DFT results

r²SCAN predicts that NbCu2 intermetallic (P6/mmm, hexagonal) has a CIE L* of 85, a color coordinate a* of -2, a colour coordinate b* of 2 and a metric chroma C*ab of 3.